[revTPSS] CdVO3 (Cmmm, no. 65) (remark: doubtful: it includes the strain energy of another functional's geometry): relative energy vs. the Cmcm polymorph = 307.3 meV per atom
[r2SCAN] rock-salt AgCl: relative energy vs. the Cmcm polymorph = -28.35 meV per atom
[LDA] rhombohedral LaAlO3 (R-3c, no. 167) (remark: doubtful: it includes the strain energy of another functional's geometry): relative energy vs. the Cmcm polymorph = -109.5 meV per atom
[revTPSS] LiNbO3-type TiFeO3 (remark: doubtful: it includes the strain energy of another functional's geometry): relative energy vs. the Cmcm polymorph = -68.88 meV per atom
[r2SCAN+rVV10] NaV2O5 (Pmmn, no. 59), initial space group: Pmn21 (remark: doubtful: it includes the strain energy of another functional's geometry): relative energy vs. the Cmcm polymorph = -54.35 meV per atom
[SevenNet-0 (machine-learned potential)] cubic SrRuO3 (Pm-3m, no. 221) (remark: not the ground state): relative energy vs. the Cmcm polymorph = -0.71 meV per atom
[r2SCAN] Ag2S (P212121, no. 19): relative energy vs. the Cmcm polymorph = 25.28 meV per atom
[WC] Ag2Se (Cmce, no. 64) (remark: doubtful: it includes the strain energy of another functional's geometry): relative energy vs. the Cmcm polymorph = 5.16 meV per atom
[LDA] 2H-Si: relative energy vs. the Cmcm polymorph = -89.59 meV per atom
[PBE] orthorhombic NaOH, initialized in the P21/m phase: relative energy vs. the Cmcm polymorph = 0.00 meV per atom
[r2SCAN] AuO2 (Fm-3m, no. 225) (remark: doubtful: it includes the strain energy of another functional's geometry): relative energy vs. the Cmcm polymorph = 280.1 meV per atom